Computed values

Q: What does AM05 give for CdB2GeO6 (space group R-3)?
A: The me* is 0.50 m₀.